compound; case; method; remark; thermodynamic threshold energy at 0 K [eV]
CF3⁻ + CF3C(O)OCO fragmentation channel in DEA to gaseous (CF3CO)2O; parent molecule: trifluoroacetic anhydride; r2SCAN-D4//ωB97X-D3(BJ); not checked against measurements; 1.97